Simulation summary

Within DFT (r2SCAN), AlSb (F-43m) with Ge on 1.56% of the Sb sites (2.7×10²⁰ cm⁻³) (periodic array of neutral dopants, at the undoped r2SCAN+rVV10 lattice, no spin-orbit coupling) (remark: the same calculation in HSE06 missed its lab check) is found to have a Drude effective mass for an equal density of holes in the rigid bands of the undoped host of 0.400 m_e and a bare plasma frequency ω$_p$ of the pristine host under rigid-band p-type doping to the same carrier density of 0.960 eV.

BAs (F-43m) with a substitutional selenium concentration of 2.3×10²¹ cm⁻³ (6.25% of the arsenic sublattice) (periodic array of neutral dopants, at the undoped r2SCAN lattice, no spin-orbit coupling) was studied in TASK on r²SCAN geometries (remark: the same calculation in HSE06 missed its lab check), where its m*$_e$,opt of the undoped host in the RBA at matched carrier density equals 0.388 m_e and its rigid-band unscreened plasma energy of the pristine host at equal electron density equals 2.85 eV.

Within LAK on r²SCAN geometries, InAlP$_2$ in the P-4m2 structure with 3.12% substitution of In by Si (3.4×10²⁰ cm⁻³) (ordered alloy, periodic array of neutral dopants, at the undoped r2SCAN lattice, no spin-orbit coupling) (remark: the same calculation in HSE06 missed its lab check; the sampled k-points may miss some valleys) is found to have an optical effective mass of the undoped host with the same number of electrons added in a jellium background of 0.453 m_e and a bare free-carrier plasmon energy of the impurity-free host with the same number of added electrons in jellium of 1.02 eV.

Within DFT (r2SCAN), P-substituted Si$_3$Ge (P-4m2 host, 0.521% P occupancy of the Si sites, 1.9×10²⁰ dopants per cm³) (ordered alloy, periodic array of neutral dopants, site beside 4 Si, at the undoped r2SCAN lattice, site symmetry -42m, no spin-orbit coupling) (remark: the same calculation in HSE06 missed its lab check; another form is close in energy, and other methods may prefer it; the sampled k-points may miss some valleys) is found to have an optical effective mass of the undoped host with the same number of electrons added in a jellium background of 0.451 m_e and a bare free-carrier plasmon energy of the impurity-free host with the same number of added electrons in jellium of 0.759 eV.

Within LAK on r²SCAN geometries, InAlP$_2$ in the P-4m2 structure with 3.12% substitution of In by Zn (3.4×10²⁰ cm⁻³) (ordered alloy, periodic array of neutral dopants, at the undoped r2SCAN lattice, no spin-orbit coupling) (remark: the same calculation in HSE06 missed its lab check) is found to have a Drude effective mass for an equal density of holes in the rigid bands of the undoped host of 0.636 m_e and a bare plasma frequency ω$_p$ of the pristine host under rigid-band p-type doping to the same carrier density of 0.859 eV.

Within LAK on r²SCAN+rVV10 geometries, 2H-phase MoTe$_2$ (P63/mmc) with 1% Sb-for-Te substitution (dopant concentration 2.6×10²⁰ cm⁻³) (bulk layered crystal, periodic array of neutral dopants, at the undoped r2SCAN+rVV10 lattice, no spin-orbit coupling) (remark: the same calculation in HSE06 missed its lab check; the sampled k-points may miss some valleys) is found to have a hole optical mass in the jellium-doped pure host at equal carrier density of 1.14 m_e and an unscreened ħω_p (undoped host, same hole concentration in jellium) of 0.561 eV.

BAs (F-43m) with a substitutional silicon concentration of 2.3×10²¹ cm⁻³ (6.25% of the arsenic sublattice) (periodic array of neutral dopants, at the undoped r2SCAN lattice, no spin-orbit coupling) was studied in TASK on r²SCAN geometries (remark: the same calculation in HSE06 missed its lab check), where its Drude effective mass for an equal density of holes in the rigid bands of the undoped host equals 0.342 m_e and its bare plasma frequency ω$_p$ of the pristine host under rigid-band p-type doping to the same carrier density equals 3.03 eV.

Within DFT (r2SCAN), Si$_3$Ge in the P-4m2 structure with 0.521% substitution of Si by Te (1.9×10²⁰ cm⁻³) (ordered alloy, periodic array of neutral dopants, site beside 2 Si and 2 Ge, at the undoped r2SCAN lattice, site symmetry mm2, no spin-orbit coupling) (remark: the same calculation in HSE06 missed its lab check; another form is close in energy, and other methods may prefer it) is found to have a m*$_e$,opt of the undoped host in the RBA at matched carrier density of 0.432 m_e and a rigid-band unscreened plasma energy of the pristine host at equal electron density of 1.10 eV.

2H-MoTe2 (P63/mmc) with I on 1% of the Te sites (2.6×10²⁰ cm⁻³) (bulk layered crystal, periodic array of neutral dopants, at the undoped r2SCAN+rVV10 lattice, no spin-orbit coupling) was studied in LAK on r²SCAN+rVV10 geometries (remark: the same calculation in HSE06 missed its lab check; the sampled k-points may miss some valleys), where its optical effective mass of the undoped host with the same number of electrons added in a jellium background equals 0.571 m_e and its bare free-carrier plasmon energy of the impurity-free host with the same number of added electrons in jellium equals 0.792 eV.

Si$_3$Ge in the P-4m2 structure with 2.08% substitution of Si by Be (7.5×10²⁰ cm⁻³) (ordered alloy, periodic array of neutral dopants, site beside 2 Si and 2 Ge, at the undoped r2SCAN lattice, site symmetry mm2, no spin-orbit coupling) was studied in LAK on r²SCAN geometries (remark: the same calculation in HSE06 missed its lab check; another form is close in energy, and other methods may prefer it), where its Drude effective mass for an equal density of holes in the rigid bands of the undoped host equals 0.389 m_e and its bare plasma frequency ω$_p$ of the pristine host under rigid-band p-type doping to the same carrier density equals 2.31 eV.

BAs (F-43m) with a substitutional magnesium concentration of 1.1×10²¹ cm⁻³ (3.12% of the boron sublattice) (periodic array of neutral dopants, at the undoped r2SCAN lattice, no spin-orbit coupling) was studied in TASK on r²SCAN geometries (remark: the same calculation in HSE06 missed its lab check), where its Drude effective mass for an equal density of holes in the rigid bands of the undoped host equals 0.311 m_e and its bare plasma frequency ω$_p$ of the pristine host under rigid-band p-type doping to the same carrier density equals 2.25 eV.

Si (Fd-3m) with Be on 1.56% of the Si sites (7.7×10²⁰ cm⁻³) (periodic array of neutral dopants, at the undoped r2SCAN lattice, no spin-orbit coupling) was studied in TASK on r²SCAN geometries (remark: the same calculation in HSE06 missed its lab check), where its Drude effective mass for an equal density of holes in the rigid bands of the undoped host equals 0.362 m_e and its bare plasma frequency ω$_p$ of the pristine host under rigid-band p-type doping to the same carrier density equals 2.43 eV.

Within TASK on r²SCAN geometries, Te_P-doped InAlP$_2$ (P-4m2) at 3.12% site fraction, 6.8×10²⁰ Te/cm³ (ordered alloy, periodic array of neutral dopants, at the undoped r2SCAN lattice, no spin-orbit coupling) (remark: the same calculation in HSE06 missed its lab check) is found to have a m*$_e$,opt of the undoped host in the RBA at matched carrier density of 0.470 m_e and a rigid-band unscreened plasma energy of the pristine host at equal electron density of 1.41 eV.

Within r²SCAN on r²SCAN+rVV10 geometries, 2H-phase WSe$_2$ (P63/mmc) with 1% Cl-for-Se substitution (dopant concentration 3.2×10²⁰ cm⁻³) (bulk layered crystal, periodic array of neutral dopants, at the undoped r2SCAN+rVV10 lattice, no spin-orbit coupling) (remark: the same calculation in HSE06 missed its lab check) is found to have a m*$_e$,opt of the undoped host in the RBA at matched carrier density of 0.544 m_e and a rigid-band unscreened plasma energy of the pristine host at equal electron density of 0.904 eV.

Within TASK on r²SCAN geometries, InAlP$_2$ in the P-4m2 structure with 6.25% substitution of In by Mg (6.8×10²⁰ cm⁻³) (ordered alloy, periodic array of neutral dopants, at the undoped r2SCAN lattice, no spin-orbit coupling) (remark: the same calculation in HSE06 missed its lab check) is found to have a hole optical mass in the jellium-doped pure host at equal carrier density of 0.651 m_e and an unscreened ħω_p (undoped host, same hole concentration in jellium) of 1.20 eV.

Within LAK on r²SCAN geometries, BAs (F-43m) with C on 3.12% of the As sites (1.1×10²¹ cm⁻³) (periodic array of neutral dopants, at the undoped r2SCAN lattice, no spin-orbit coupling) (remark: the same calculation in HSE06 missed its lab check) is found to have a Drude effective mass for an equal density of holes in the rigid bands of the undoped host of 0.357 m_e and a bare plasma frequency ω$_p$ of the pristine host under rigid-band p-type doping to the same carrier density of 2.10 eV.